DFT results

amorphous InGaZnO₄ with a low mass density of 5.53 g cm⁻³, random atom, without defects | r2SCAN ΔSCF (remark: not checked against measurements; a learned potential made the glass) | core-level O 1s binding-energy shift (relative to its element's mean in the defect-free film, mean over 64 sites) 0.01 eV | core-level O 1s binding-energy shift (relative to its element's mean in the defect-free film, lowest of 64 sites) -0.79 eV | core-level O 1s binding-energy shift (relative to its element's mean in the defect-free film, highest of 64 sites) 0.87 eV | scatter (1σ) of the core-level O 1s binding-energy shift (over 64 sites) 0.36 eV | core-level O 1s binding-energy shift (relative to its element's mean in the defect-free film, mean over the 5 sites where it's bonded to 2 Ga and 1 Zn) 0.17 eV | core-level O 1s binding-energy shift (relative to its element's mean in the defect-free film, mean over the 5 sites where it's bonded to 1 Ga and 2 Zn) -0.21 eV
4H-SiC, vanadium dopant on a Si site adjacent to a native C interstitial, 4H structure, net charge -1, C3v-symmetric geometry | HSE06 at r2SCAN's lattice | bond length C-C (at the defect) 1.383 Å
polar orthorhombic HfO₂(111) thin film (space group Pca2_1) with silicon-terminated CoSi₂(111) top and bottom electrodes shorted together, 6 cation planes thick, fluorite-type CoSi2 strained to fit the film, abrupt single-domain model, polarization counted from cubic fluorite, planes counted from the interface that the polarization points away from | r2SCAN+rVV10 (remark: not checked against measurements; the electrode is strained by up to 5.3%) | density of states at the Fermi level in cation plane 1 0.025 per eV per cation | density of states at the Fermi level in cation plane 2 0.0012 per eV per cation | density of states at the Fermi level in cation plane 3 6.5e-05 per eV per cation | density of states at the Fermi level in cation plane 4 6.2e-05 per eV per cation | density of states at the Fermi level in cation plane 5 0.0019 per eV per cation | density of states at the Fermi level in cation plane 6 0.031 per eV per cation
NH₂ adlayer on the Ru(0001) surface, slab cell with a surface area of 1.02 nm² | optB88-vdW//rev-vdW-DF2 | mean formation energy per adsorbate (1.0 per nm², against NH3(g) and H2(g)) -0.73 eV | mean formation energy per adsorbate (3.9 per nm², against NH3(g) and H2(g)) -0.67 eV | mean formation energy per adsorbate (7.9 per nm², against NH3(g) and H2(g)) -0.66 eV | mean formation energy per adsorbate (9.8 per nm², against NH3(g) and H2(g)) -0.48 eV | mean formation energy per adsorbate (11.8 per nm², against NH3(g) and H2(g)) -0.37 eV | mean formation energy per adsorbate (12.8 per nm², against NH3(g) and H2(g)) -0.21 eV
Cu occupying a Ru site at the coincidence-site-lattice Σ7 (321)[1̄11] symmetric tilt boundary in CsCl-type RuAl, lowest-energy site, one solute atom per 1.00 nm² | DFT-r2SCAN | shortest Cu-Al distance from the solute 2.44 Å | shortest Cu-Ru distance from the solute 2.71 Å | Bader charge of the Cu solute -1.17 e | Voronoi volume of the Cu solute 12.7 Å³
amorphous SiO₂ with 4.1 OH per 100 Å² of surface, reaction O-H* + Mo(cht)(CO)3 → O-Mo(CO)3(cht·H)* (Mo(cht)(CO)3 = tricarbonyl(cycloheptatriene)molybdenum), at a gas pressure of 10 Pa, in a 1.45 nm² simulation cell | transition-state theory on optB88-vdW//r2SCAN+rVV10 (remark: r2SCAN+rVV10 missed its lab check on sticking probabilities; a lower path may exist; one patch of a glass that a learned potential made; the slab has a lower form) | Arrhenius activation energy of the reaction from the adsorbed state (250 °C) 1.01 eV | log10 of the rate constant of the reaction from the adsorbed state in s⁻¹ (250 °C) 4.1 | log10 of the reverse rate constant in s⁻¹ (250 °C) 3.7 | log10 of the forward rate per site in s⁻¹, ignoring the reverse reaction (250 °C) 1.3
surface-bound Ir(CH₃C(O)CC(CH₃)O)(C₂H₄)₂ on iridium (211) | r2SCAN+rVV10//rev-vdW-DF2 (remark: the same calculation in rev-vdW-DF2 missed its lab check) | formation energy (against Ir(s), CH4(g), H2O(g) and H2(g)) 6.87 eV
amorphous InGaZnO_x (In/Ga/Zn molar ratio 1/3/2), O atom (bonded to 1 In, 1 Ga and 1 Zn; 3.58 Å from the defect) at an O vacancy holding one H (charge -1; as H on metal; the missing O was bonded to 2 In, 1 Ga and 1 Zn; nearest metals Ga at 1.8 Å, In at 1.9 Å, Zn at 2.6 Å, In at 3.0 Å and Ga at 3.6 Å) | DFT-r2SCAN (remark: not checked against measurements; a learned potential made the glass; it may ionize in a larger cell; metals trap two of the electrons, and in HSE06 such forms are almost never as stable as charge +1; without the cell's charged background, about 0.2 eV higher per unit of positive charge; with the core hole its sign may differ) | initial-state O 1s binding-energy shift (relative to its element's mean in the defect-free film) -0.56 eV | initial-state O 1s binding-energy shift (relative to the same atom without the defect) -0.41 eV
wurtzite AlN, V_Al-V_N pair, charge +1, spin 1/2, about C1 symmetry, nucleus: Al with 4 N at 1.88 to 1.90 Å, 4.62 Å from the atom with the most spin | PBEsol on HSE06 geometries | quadrupole coupling eQVzz/h of ²⁷Al 1.81 MHz | net spin on the atom (in its Voronoi cell) 0.004 electrons
HBr on the clean rutile SnO₂(110) surface, coverage 0.78 per nm², reacted: split into Br (on Sn) and H (on O), 1 Br-H bond opened | ωB97M-V//r2SCAN+rVV10 (remark: not checked against measurements; depends on the slab's thickness) | reactive adsorption energy from the gas (negative if exothermic) -2.68 eV
the reaction cyclo[C(CCH)CCHCHCHCH]* → cyclo[C(C)CCHCHCHCH]* + CH* on Mo(110) | harmonic transition-state theory on r2SCAN+rVV10//rev-vdW-DF2 (remark: the same calculation in rev-vdW-DF2 missed its lab check on barriers) | log10 of the forward rate constant in s⁻¹ (200 °C) 1.3 | log10 of the forward rate constant in s⁻¹ (300 °C) 3.4 | log10 of the forward rate constant in s⁻¹ (400 °C) 4.8 | log10 of the backward rate constant in s⁻¹ (300 °C, per site at unit coverages) 1.7
clean NiAl(110), C atom (bonded to 3 H and C; 3.7 Å above the adsorbate-free surface's top heavy atom) of intact adsorbed iPrOH, surface coverage 1.08 nm⁻² | RPBE ΔSCF on r2SCAN+rVV10 geometries (remark: its lab check passed, but had no case like this; the hole is probably overscreened in this small cell) | core-level C 1s binding energy (from the Fermi level, calibrated to one measured line) 285.55 eV
bare m-HfO₂(1̄11) surface, ligand transfer O* + TiF4 → O-TiF3* + F*, which hands F to a top Hf atom (originally bonded to 6 O), 1.31 nm² slab cell | RPBE//r2SCAN+rVV10 (remark: not checked against measurements) | adsorption energy before reaction (negative if bound) -0.90 eV | reaction energy (from the separated reactants to the product) -0.89 eV | reaction energy (from the separated reactants to the product, at the best site found) -0.80 eV
Si (Fd-3m), ordered alloy with Mg on 1 of 16 Si sites, neutral Si15Mg cell of symmetry F-43m, in tension along [111], other stresses relaxed | DFT-r2SCAN | transverse strain (perpendicular to the load and to [1-10], at 15% tensile strain) -3.0 % | transverse strain (perpendicular to the load and to [1-10], at 17.5% tensile strain) -3.3 % | transverse strain (perpendicular to the load and to [1-10], at 20% tensile strain) -3.4 %
gas-phase dissociative ionization e⁻ + MoCpCl → MoCl + Cp⁺ + 2 e⁻ | CCSD(T)//ωB97X-D3(BJ) (remark: not checked against measurements; a large triples correction) | thermochemical threshold energy at 0 K 12.43 eV
gas-phase reaction [Bi(OiPr)3]2 → 2 Bi(OiPr)3 | a collision-limit estimate on ωB97M-V//PBE0-D3(BJ) (remark: not checked against measurements) | log10 of an upper bound on the high-pressure rate constant in s⁻¹ (200 °C) 10.4 | log10 of an upper bound on the high-pressure rate constant in s⁻¹ (300 °C) 12.1